Simulation summary

* Li-Ti-Fe compound LiTi16Fe15 in Fm-3m, no. 225: r2SCAN ΔEf -0.19 eV per atom